First-principles data

Calculations on the reaction Hf* + CO(g) → Hf(CO)* at a top Hf atom (originally bonded to 4 O and 3 Cl) on chlorinated m-HfO2(-111) with 9.2 Cl/nm² (surface unit cell of 1.31 nm²) with r²SCAN+rVV10 (remark: not checked against measurements; includes the strain of a crowded layer; may include a rearrangement of the surface) yield a ΔE_rxn for the ligand-uptake step of -0.56 eV.

Calculations on the reaction Hf(CH3COO)* + CH3COOH(g) → Hf(CH3COO)2* + H* (on O) at a top Hf atom (originally bonded to 6 O) on unmodified (-111) face of monoclinic-phase HfO2 (surface unit cell of 1.31 nm²) with rev-vdW-DF2//r²SCAN+rVV10 (remark: not checked against measurements; a state may be metastable) yield a ΔE_rxn for the ligand-uptake step of -1.85 eV.

Calculations on the reaction Zr(acac)3* + F* + Hacac(g) → Zr(acac)4* + HF(g) at a top Zr atom (originally bonded to 6 F) on beta-ZrF4 (-111) (surface unit cell of 1.80 nm²) with rev-vdW-DF2//r²SCAN+rVV10 (remark: not checked against measurements; a state may be metastable) yield a ΔE_rxn for the ligand-uptake step of 0.63 eV.

With RPBE//r²SCAN+rVV10, we obtain for the reaction Sc* + F* + SiI4(g) → ScI* + SiFI3(g) at a top Sc atom (originally bonded to 5 F) on (100) ScF3 at the fivefold site (surface unit cell of 1.62 nm²) (remark: not checked against measurements) a ΔE_rxn for the ligand-uptake step of -0.12 eV.

With HSE06-D3(BJ)//r²SCAN+rVV10, we obtain for the reaction Al* + F* + HBr(g) → AlBr* + HF(g) at a top Al atom (originally bonded to 4 F and 2 O) on amorphous AlOF (a-AlOF) (after surface restructuring, in a cell of 1.39 nm²) (remark: not checked against measurements; one site of one small amorphous model) a ΔE_rxn for the ligand-uptake step of 0.04 eV.

With ωB97M-V//r²SCAN+rVV10, we obtain for the reaction LaI2* + F* + HI(g) → LaI3* + HF(g) at a top La atom (originally bonded to 9 F) on (0001) surface of LaF3 (surface unit cell of 1.33 nm²) (remark: not checked against measurements) a ΔE_rxn for the ligand-uptake step of -0.16 eV.

With r²SCAN+rVV10, we obtain for the reaction Y(hfac)2* + F* + Hhfac(g) → Y(hfac)3* + HF(g) at a top Y atom (originally bonded to 8 F) on (010) surface of YF3 (surface unit cell of 1.66 nm²) (remark: not checked against measurements; a state may be metastable; crowded by its periodic images) a ΔE_rxn for the ligand-uptake step of 1.39 eV.

With RPBE//r²SCAN+rVV10, we obtain for the reaction GaBr* + F* + SiBr4(g) → GaBr2* + SiFBr3(g) at a top Ga atom (originally bonded to 3 F and 2 O) on fluorinated β-Ga2O3(010) with 11.6×10¹⁴ F/cm² (surface unit cell of 1.37 nm²) (remark: not checked against measurements; a state may be metastable; the surface is metastable, as it has a lower form) a ΔE_rxn for the ligand-uptake step of -0.34 eV.

Calculations on the reaction Al(CO)* + CO(g) → Al(CO)2* at a top Al atom (originally bonded to 3 F and 3 O) on fluorinated α-Al2O3(0001), θ(F) = 10.2 nm⁻² (after surface restructuring, in a cell of 1.37 nm²) with rev-vdW-DF2//r²SCAN+rVV10 (remark: not checked against measurements; a state may be metastable; the starting site has a lower form; the surface has many rebuilt forms, and lower ones may exist) yield a ΔE_rxn for the ligand-uptake step of 0.01 eV.

With rev-vdW-DF2//r²SCAN+rVV10, we obtain for the reaction Zn(hfac)* + F* + Hhfac(g) → Zn(hfac)2* + HF(g) at a top Zn atom (originally bonded to 4 F and 1 O) on surface-fluorinated wurtzite ZnO(10-10), θ(F) = 11.9 nm⁻² (surface unit cell of 1.34 nm²) (remark: not checked against measurements; the surface is metastable, as it has a lower form) a ΔE_rxn for the ligand-uptake step of -0.35 eV.

With HSE06-D3(BJ)//r²SCAN+rVV10, we obtain for the reaction Zn* + F* + Hhfac(g) → Zn(hfac)* + HF(g) at the added Zn atom (originally bonded to 5 F) on ZnF2(110) with one added ZnF2 unit (surface unit cell of 1.65 nm²) (remark: not checked against measurements) a ΔE_rxn for the ligand-uptake step of -0.83 eV.

With ωB97M-V//r²SCAN+rVV10, we obtain for the reaction ZrCl3* + F* + SiCl4(g) → ZrCl4* + SiFCl3(g) at the added Zr atom (originally bonded to 6 F) on β-ZrF4(100) with one additional formula unit of ZrF4 (surface unit cell of 1.54 nm²) (remark: not checked against measurements; a state may be metastable) a ΔE_rxn for the ligand-uptake step of 0.05 eV.

Calculations on the reaction AlH* + F* + H2(g) → AlH2* + HF(g) at a top Al atom (originally bonded to 5 F) on amorphous AlF3 (a-AlF3) (surface unit cell of 1.39 nm²) with rev-vdW-DF2//r²SCAN+rVV10 (remark: not checked against measurements; a state may be metastable; one site of one small amorphous model) yield a ΔE_rxn for the ligand-uptake step of 2.08 eV.

With ωB97M-V//r²SCAN+rVV10, we obtain for the reaction Ti(hfac)3* + Hhfac(g) → Ti(hfac)4* + H* (on O) at a top Ti atom (originally bonded to 5 O) on pristine anatase TiO2(101) (surface unit cell of 1.55 nm²) (remark: not checked against measurements; a state may be metastable; crowded by its periodic images) a ΔE_rxn for the ligand-uptake step of -0.33 eV.

Calculations on the reaction In(Me2amd)2* + H(Me2amd)(g) → In(Me2amd)3* + H* (on O) (Me2amd = N,N'-dimethylacetamidinate) at a top In atom (originally bonded to 5 O) on bare (111) facet of bixbyite-structured In2O3 (surface unit cell of 1.78 nm²) with RPBE//r²SCAN+rVV10 (remark: not checked against measurements; a state may be metastable) yield a ΔE_rxn for the ligand-uptake step of 0.41 eV.

Calculations on the reaction Hf* + PMe3(g) → Hf(PMe3)* at a top Hf atom (originally bonded to 6 F) on amorphous HfF4 (a-HfF4) (surface unit cell of 1.39 nm²) with r²SCAN+rVV10 (remark: not checked against measurements; one site of one small amorphous model) yield a ΔE_rxn for the ligand-uptake step of -1.62 eV.

Calculations on the reaction La(acac)* + Hacac(g) → La(acac)2* + H* (on O) at a top La atom (originally bonded to 6 O) on bare (0001) surface of hexagonal La2O3 (surface unit cell of 1.20 nm²) with rev-vdW-DF2//r²SCAN+rVV10 (remark: not checked against measurements; crowded by its periodic images) yield a ΔE_rxn for the ligand-uptake step of -1.81 eV.

Calculations on the reaction Co(NMe3)* + NMe3(g) → Co(NMe3)2* at a top Co atom (originally bonded to 5 Cl) on CoCl2(10-14) (1.49 nm² cell) with RPBE//r²SCAN+rVV10 (remark: not checked against measurements) yield a ΔE_rxn for the ligand-uptake step of 0.55 eV.

With HSE06-D3(BJ)//r²SCAN+rVV10, we obtain for the reaction Zr* + CO(g) → Zr(CO)* at a top Zr atom (originally bonded to already come out onto the surface, 6.4 Å from its site, and has 6 F) on fluorinated monoclinic ZrO2(-111), with 18.0 F per nm² (in a rebuilt form of the surface, 1.33 nm² cell) (remark: not checked against measurements; a state may be metastable; the surface has many rebuilt forms, and lower ones may exist; the surface is metastable, as it has a lower form) a ΔE_rxn for the ligand-uptake step of -0.51 eV.

With ωB97M-V//r²SCAN+rVV10, we obtain for the reaction In(CH3)* + F* + CH4(g) → In(CH3)2* + HF(g) at a top In atom (originally bonded to 6 F) on InF3(01-12) (1.17 nm² cell) (remark: not checked against measurements; a state may be metastable) a ΔE_rxn for the ligand-uptake step of 1.77 eV.

Calculations on the reaction Ni* + TMEDA(g) → Ni(TMEDA)* (TMEDA = tetramethylethylenediamine) at the added Ni atom (originally bonded to 4 Cl) on NiCl2(10-14) with one added NiCl2 unit (surface unit cell of 1.44 nm²) with RPBE//r²SCAN+rVV10 (remark: not checked against measurements; its electronic state is in doubt) yield a ΔE_rxn for the ligand-uptake step of -0.68 eV.

With r²SCAN+rVV10, we obtain for the reaction Ir* + HCOOH(g) → Ir(HCOO)* + 0.5 H2(g) at the added Ir atom (originally bonded to 3 Ir) on Ir(111) carrying one adatom (surface unit cell of 1.59 nm²) (remark: not checked against measurements) a ΔE_rxn for the ligand-uptake step of -1.71 eV.

With rev-vdW-DF2//r²SCAN+rVV10, we obtain for the reaction Mg* + CH3OH(g) → Mg(OCH3)* + H* (on O) at a top Mg atom (originally bonded to 5 O) on pristine MgO(100) surface (surface unit cell of 1.41 nm²) (remark: not checked against measurements; a state may be metastable) a ΔE_rxn for the ligand-uptake step of 0.50 eV.

With ωB97M-V//r²SCAN+rVV10, we obtain for the reaction GaCl* + F* + SiCl4(g) → GaCl2* + SiFCl3(g) at a top Ga atom (originally bonded to 5 F) on (01-12) GaF3 at the fivefold site (surface unit cell of 2.01 nm²) (remark: not checked against measurements; a state may be metastable) a ΔE_rxn for the ligand-uptake step of -0.28 eV.